Calculated properties

| compound | case | theory | remark | result |
|---|---|---|---|---|
| gaseous SiH3 | name: silyl radical | binary-encounter-Bethe (BEB) theory on G0W0 levels//ωB97X-D3(BJ) | not checked against measurements | total electron-impact ionization cross section at 10 eV 0.144 Å²; total electron-impact ionization cross section at 12 eV 0.422 Å²; total electron-impact ionization cross section at 15 eV 1.15 Å²; total electron-impact ionization cross section at 20 eV 2.48 Å²; total electron-impact ionization cross section at 30 eV 4.14 Å²; total electron-impact ionization cross section at 50 eV 5.01 Å² |
| the reactant complex of the gas-phase oxidative addition Rh(acac) + Cl2 → Rh(acac)Cl2 | triplet; acac: acetylacetonate | ωB97X-D3(BJ) | a ground state's spin is unsure | entropy at 298 K and 1 bar relative to the separated reactants -136.4 J/(mol K) |